DFT results

* CsTa3O6 (P63/mcm): DFT-r2SCAN bulk modulus K 83 GPa